[hybrid DFT (HSE06)] hexagonal Bi1 Rh1 Th1 in P6_3mc, #186: calculated band gap = 0.1 eV